Simulation summary

r2SCAN+U run on Tl2Fe(SO4)2·6H2O (P21/c) finished: distance to the convex hull = 0.0 meV atom⁻¹, crystallographic density D_x = 3.72 g/cm3, SOC-corrected formation energy = -1.283 eV/atom
r²SCAN run on Ca2AgGe2 (No. 12) finished: real part of the relative permittivity at 633 nm = 9.4, imaginary part of the dielectric function at 633 nm = 12
r2SCAN+rVV10 run on Hg2TiV2S6 (No. 12) finished: Ti atomic magnetic moment μ(Ti) = 0.17 Bohr magnetons, V atomic magnetic moment μ(V) = 1.21 Bohr magnetons
r²SCAN run on Zr2Co2Zn (No. 71) finished: elastic modulus c44 = 28.4 GPa, elastic modulus c55 = 54.2 GPa, elastic modulus c66 = 56.0 GPa
r²SCAN run on Fe5Ga3Ge2 (No. 63) finished: ρ × λ (worst axis) = 45.6 ×10⁻¹⁶ Ω m²
r²SCAN run on Na2PbTeO6 (Pnn2) finished: Pb 6s electron count per atom (filled states) = 0.9, Pb 6s-band center vs. VBM (occupied states) = -6.89 eV, Pb 6p electron count per atom (filled states) = 0.9, Pb 6p-band center vs. VBM (occupied states) = -3.35 eV, Te 5s electron count per atom (filled states) = 0.7, Te 5s-band center vs. VBM (occupied states) = -9.11 eV
r2SCAN+rVV10 shifted to the HSE06 gap run on KBa4Bi3O (No. 140) finished: computed onset–gap separation (E_onset − E_gap) = 0.23 eV, lowest photon energy with direct absorption coefficient α_dir ≥ 10 μm⁻¹ = 2.16 eV, α_dir(589 nm) = 5.0 per μm, limiting efficiency of a 0.5-micrometre-thick solar cell based on the direct absorption spectrum = 23.7 %
r²SCAN run on YScPt2 (No. 38) finished: density of states at the Fermi level = 0.69 per eV per atom